First-principles data

According to HSE06 ΔSCF on r²SCAN geometries, sulfur replacing phosphorus neighboring carbon replacing phosphorus in zinc-blende InP (charge 0, atom: S with 4 In at 2.63 to 2.75 Å, part of the defect) (remark: such values missed their lab check, which had only other elements; one k-point can split like atoms by about 0.3 eV) has a S 2p XPS chemical shift vs. S on the P site (q = +1) of -0.34 eV.
At the HSE06 on r²SCAN+rVV10 geometries level, scandium and molybdenum co-doped ZrO2, monoclinic P21/c polymorph, 6.25% and 3.12% of cation sites respectively (cell and ions relaxed to zero stress, single Zr29Sc2MoO64 SQS cell) (remark: not checked against measurements) shows an energy above the polar orthorhombic phase (Pca2_1) of -59.2 meV per formula unit.